Computed values

crystal, symmetry, system, functional, bulk modulus K [GPa]
gamma′-TaCo3, -, -, EAM (force field), 225
CoCu, "P4/nmm, tetragonal", -, PET-OMat-S (machine-learned potential), 162
LaRh3B, "Pm-3m, cubic", at a pressure of 4 GPa, DFT (r2SCAN), 195
Fe6Co5Pt, "Pmmm, orthorhombic", -, EAM (force field), 204
SnC7, "P-43m, cubic", -, GFN1-xTB (tight binding), 357
Sn3C2Ge, "Pm, monoclinic", -, PET-OMat-S (machine-learned potential), 77
Ta2TiN3, "P-6, hexagonal", -, PET-OMat-S (machine-learned potential), 261
GaNbO2Se2, "Cmmm, orthorhombic", -, CHGNet 0.3.0 (machine-learned potential), 83